Computed values

CH3C(CH3)N adsorbed on Al/Ni-terminated NiAl(110); rev-vdW-DF2 (remark: this method missed its lab check); formation energy (against CH4(g), NH3(g) and H2(g)) 2.04 eV
further O atom added to Ru(0001) with an existing O coverage of 5.9 atoms nm⁻², 1.02 nm² cell; optB88-vdW//rev-vdW-DF2 (remark: the same calculation in rev-vdW-DF2 missed its lab check on clean surfaces); formation energy (against H2O(g) and H2(g)) 0.01 eV; change in adsorption energy from the clean surface (positive if weaker) 0.69 eV
interstitial F in amorphous In-Ga-Zn-O with an In:Ga:Zn atomic ratio of 1:3:6, mean over sites, Fermi level at the conduction band minimum, against ½F2; HISS (remark: a learned potential made the glass; not checked against measurements); formation energy (charge -1) -4.04 eV
CH3C(CH2)(CH3)N adsorbate on the silicon-terminated (112) face of tetragonal-phase WSi2; r²SCAN+rVV10//rev-vdW-DF2 (remark: the same calculation in rev-vdW-DF2 missed its lab check); formation energy (against CH4(g), NH3(g) and H2(g)) 2.11 eV
an interstitial O2 molecule in amorphous In-Ga oxide (In:Ga = 1:2), at a site beside a void where it rests at charge 0 as a triplet O2 molecule, with O bonded to In at 2.61 Å, and O bonded to no metal, Fermi level at the conduction band minimum, against O2 gas; r2SCAN (remark: a learned potential made the glass; not checked against measurements, and a related check on crystals missed; without dispersion; one site in one model); formation energy (charge 0) 0.59 eV; formation energy (charge -1) 0.03 eV; formation energy (charge -2) -0.30 eV
MoH(CO)3 adsorbed on Mo(110); RPBE//rev-vdW-DF2 (remark: the same calculation in rev-vdW-DF2 missed its lab check); formation energy (against Mo(s), CH4(g), H2O(g) and H2(g)) 4.05 eV
SiCl2F on the Ni/Si-terminated NiSi(010) surface (b < a < c setting); rev-vdW-DF2 (remark: this method missed its lab check); formation energy (against HF(g), SiH4(g), HCl(g) and H2(g)) -3.82 eV
interstitial H near the interface of Hf0.5Zr0.5O2/SiO2 on Si(001), 1.0 Å into the Si from interface 1, the upper (001) face of Si against SiO2, bonded to 2 Si at charge +1, bonded to 1 Si at charge -1, Fermi level at the VBM of Si, against H2 molecules; HISS (remark: one site in one model; not checked against measurements); formation energy (charge +1) 0.34 eV
interstitial molecular O2 in amorphous indium gallium oxide (In:Ga = 1:1), at a site beside a void where it rests at charge 0 as a triplet O2 molecule, with O bonded to no metal, and O bonded to no metal, Fermi level at the conduction band minimum, against O2 gas; DD-PBE0 (remark: a learned potential made the glass; not checked against measurements, and a related check on crystals missed; without dispersion; one site in one model); formation energy (charge 0) 0.74 eV; formation energy (charge -1) 0.03 eV
Ti(C2H5)Cl3 adsorbed on Al-terminated Al3Ti(110); r²SCAN+rVV10//rev-vdW-DF2 (remark: the same calculation in rev-vdW-DF2 missed its lab check); formation energy (against Ti(s), CH4(g), HCl(g) and H2(g)) -4.68 eV
CH3CCH2 adsorbed on the (110) facet of tetragonal-phase MoSi2 terminated by molybdenum and silicon; optB88-vdW//rev-vdW-DF2 (remark: the same calculation in rev-vdW-DF2 missed its lab check); formation energy (against CH4(g) and H2(g)) 2.10 eV
NH adsorbed on the Al/Sc termination of Al3Sc(111); r²SCAN+rVV10//rev-vdW-DF2 (remark: the same calculation in rev-vdW-DF2 missed its lab check); formation energy (against NH3(g) and H2(g)) -1.24 eV